[r²SCAN+rVV10] pristine Cu(111), RuO4 adsorbed on a full inhibitor layer of isopropanol (bound by iPrOH → C3H7O* + ½ H2; 3.4 per nm²), less one molecule per cell,, 1.48 nm² cell (remark: the inhibitors move aside, over an unknown barrier): shortest distance from the molecule's O to the surface's Cu = 1.95 Å, height of the precursor's Ru above the undisturbed layer's top heavy atom = -0.8 Å, net Bader charge of the adsorbed molecule = -2.07 e